HfZr2TiN4 (Pmm2) by PBEsol+DMFT -> largest lasting moment of a d shell in the paramagnet 0.066 μB, largest instantaneous moment of a d shell 1.402 μB, mass enhancement of the quasiparticles 1.061
tetragonal BaCo2B2 (No. 139) by PBEsol+DMFT -> largest lasting moment of a d shell in the paramagnet 0.080 μB, largest instantaneous moment of a d shell 1.396 μB, mass enhancement of the quasiparticles 1.175
trigonal Ti3W3Al2C4 (No. 164) by PBEsol+DMFT -> largest lasting moment of a d shell in the paramagnet 0.043 μB, largest instantaneous moment of a d shell 1.537 μB, mass enhancement of the quasiparticles 1.027
orthorhombic BaCd2CuO4 (No. 38) by PBEsol+DMFT -> largest lasting moment of a d shell in the paramagnet 0.839 μB, largest instantaneous moment of a d shell 0.940 μB
monoclinic CoAgTe4 (No. 10) by PBEsol+DMFT -> largest lasting moment of a d shell in the paramagnet 0.123 μB, largest instantaneous moment of a d shell 1.353 μB, mass enhancement of the quasiparticles 1.114
orthorhombic Cr5Pb (No. 65) by PBEsol+DMFT -> largest lasting moment of a d shell in the paramagnet 1.118 μB, largest instantaneous moment of a d shell 2.330 μB, mass enhancement of the quasiparticles 1.805
rhombohedral Cu3Ni (No. 166) by PBEsol+DMFT -> largest lasting moment of a d shell in the paramagnet 0.209 μB, largest instantaneous moment of a d shell 0.987 μB, mass enhancement of the quasiparticles 1.564
rhombohedral CuPtF6 (No. 148), under uniaxial strain of -1% in the [0001] direction by PBEsol+DMFT -> largest lasting moment of a d shell in the paramagnet 0.950 μB, largest instantaneous moment of a d shell 0.985 μB
tetragonal MnSi2 (No. 123) by PBEsol+DMFT -> largest lasting moment of a d shell in the paramagnet 0.461 μB, largest instantaneous moment of a d shell 1.818 μB, mass enhancement of the quasiparticles 1.498
monoclinic VPb2Br6 (No. 12) by PBEsol+DMFT -> largest lasting moment of a d shell in the paramagnet 2.987 μB, largest instantaneous moment of a d shell 3.069 μB
trigonal Ta3W2Ti (No. 156) by PBEsol+DMFT -> largest lasting moment of a d shell in the paramagnet 0.216 μB, largest instantaneous moment of a d shell 1.601 μB, mass enhancement of the quasiparticles 1.057
tetragonal RhB (No. 109) by PBEsol+DMFT -> largest lasting moment of a d shell in the paramagnet 0.000 μB, largest instantaneous moment of a d shell 1.276 μB, mass enhancement of the quasiparticles 1.073
cubic NbMnRuIr (No. 216), biaxially strained by -0.5% in the (111) plane by PBEsol+DMFT -> largest lasting moment of a d shell in the paramagnet 3.901 μB, largest instantaneous moment of a d shell 4.009 μB
FeMn4 (I4/m) by PBEsol+DMFT -> largest lasting moment of a d shell in the paramagnet 0.715 μB, largest instantaneous moment of a d shell 2.162 μB, mass enhancement of the quasiparticles 1.887
trigonal VCrC (No. 156) by PBEsol+DMFT -> largest lasting moment of a d shell in the paramagnet 0.177 μB, largest instantaneous moment of a d shell 1.921 μB, mass enhancement of the quasiparticles 1.235
rhombohedral ZrMo4VN6 (No. 146) by PBEsol+DMFT -> largest lasting moment of a d shell in the paramagnet 0.294 μB, largest instantaneous moment of a d shell 1.750 μB, mass enhancement of the quasiparticles 1.193